DFT results

GaPt9Sc2 (P4/mmm) by MACE-MPA-0 (machine-learned potential) => G_Hill 75.92 GPa, VRH-averaged elastic modulus E 202.0 GPa, elastic modulus C11 268.0 GPa, elastic modulus C12 162.5 GPa, elastic modulus C13 164.0 GPa, elastic modulus C33 266.1 GPa
GePt6Si2 (Cmmm) by r2SCAN => volumetric mass density 15.11 g/cm^3, average nearest-neighbor distance ⟨dNN⟩ 2.476 angstrom, a 5.588 angstrom, lattice parameter b 16.78 angstrom, c-axis length 6.092 angstrom
PdPtAgZn (I4/mmm) by PET-OMAD-S (machine-learned potential) => min. optical phonon freq. at Γ (imag. as negative) 87.11 cm-1
BrI3Na2Sn (I4mm), at 1.5 GPa by HSE06 => a 6.026 angstrom, c-axis length 15.29 angstrom, volumetric mass density 3.742 g/cm^3, average nearest-neighbor distance ⟨dNN⟩ 2.851 angstrom, shortest Sn–neighbor distance in the first coordination shell 2.783 angstrom, longest Sn bond length in the first coordination shell 3.093 angstrom
Co4Ga3V (Cmmm), Cmmm order with 33% unlike pairs by PBEsol => calculated band gap 0.0 eV
LiAg2SbCl6 (R3) by CAM-B3LYP => calculated minimum direct band gap 6.908 eV
Ti2Ta2Nb2C3 (C2/m) by r2SCAN => electronic density of states near the Fermi level (within about 0.2 eV) 0.447 states/eV per atom
Mg2Hg3Se5 (I-4m2) by WC => volume 27 Å3/atom
C18F12 (C2/c) by rVV10 => formation energy -0.7 eV per atom
vacancy-ordered double perovskite Br6Rb2Se, at 2 GPa by r2SCAN => CBM effective mass 0.31 m_0
In4Ni2Pt (R-3m) by r2SCAN => volume 19 Å3/atom
CoP2Ru (P21/m) by r2SCAN => formation energy -0.6 eV per atom
AgInSr6 (I4/mmm) by AM05 => calculated band gap 0.0 eV
Na2S4TaV (P-6) by AM05 (remark: doubtful: it includes the strain energy of another functional's geometry) => total energy with respect to the P-6m2-ordered phase -2.905 meV/atom
Ag2AuSn4 (C2/m), +3% biaxial strain in the (001) plane by PET-OMat-S (machine-learned potential) => strain energy per atom 6.789 meV/atom, mean biaxial stress (tension positive) 1.445 GPa
SnSi4CGe4 (I-4m2) by TM => electronic density of states near the Fermi level (within about 0.2 eV) 0.169 states/eV per atom